DFT results

Formula, Space group, System, Functional, Result
cubic titanium(IV) carbide, -, "+1.5% strain along the [001] axis, no transverse cell relaxation", AM05, "density of states within about 0.2 eV of the Fermi level 0.151 states/eV per atom; mean Fermi velocity 5.573 10⁵ m/s; Drude plasma energy (mean over directions) 3.580 eV; Drude plasma energy (in the basal plane) 3.579 eV; Drude plasma energy (along c) 3.582 eV; resistivity times mean free path, ρλ (mean over directions) 23.30 10⁻¹⁶ Ω m²"
ScPd2Zn2 intermetallic, P-3m1, -, r²SCAN, "density of states within about 0.2 eV of the Fermi level 0.489 states/eV per atom; Drude plasma energy (mean over directions) 5.389 eV; Drude plasma energy (in the basal plane) 5.292 eV; Drude plasma energy (along c) 5.579 eV; resistivity times mean free path, ρλ (mean over directions) 11.12 10⁻¹⁶ Ω m²; resistivity times mean free path, ρλ (in the basal plane) 11.66 10⁻¹⁶ Ω m²"